Simulation summary

BCs3P2 [R-3m] by derived from G0W0 with the Bethe-Salpeter equation (from r2SCAN) → calculated optical bandgap mismatch relative to a target of 3.1 eV 0.49 eV
AsCaCs [P4/nmm] by derived from G0W0 with the Bethe-Salpeter equation (from r2SCAN) → calculated optical bandgap mismatch relative to a target of 3.1 eV 0.88 eV